At the PBE0 level, orthorhombic Lu2O3 (Immm, No. 71) shows an energy of formation of -3.5 eV per atom. When Lu2O3 (cubic, Ia-3) is measured, the formation enthalpy is -1878.2 kJ/mol (298 K).

At the r²SCAN level, Si2BAsO8 (P-4) shows an energy of formation of -2.3 eV per atom.